DFT results

PBEsol+DMFT at 600 K with a fixed double counting, paramagnetic gives K$_{2}$CoO$_{3}$ [Cmcm, orthorhombic] (double counting: fixed, kelvin: 600) a DMFT mass renormalization of 4.1, a linear specific-heat coefficient γ (DMFT, per f.u.) of 42.6 mJ/(mol K²), a maximum persistent local moment μ$_{loc}$ (one Cartesian component, paramagnetic DMFT) of 1.3 Bohr magnetons and a largest DMFT instantaneous on-site magnetic moment (z component) of 1.82 Bohr magnetons.